Computed values

When VWO4 in Pmn21 is calculated with HISS (remark: doubtful: it relaxed to a cell whose proportions differ from the given one's by over 8%), the magnetic moment is 0.50 Bohr magnetons per atom.